CsAgTeS3 (P21/c, No. 14) / vdW-DF3-opt1 / calculated smallest direct gap: 1.557 eV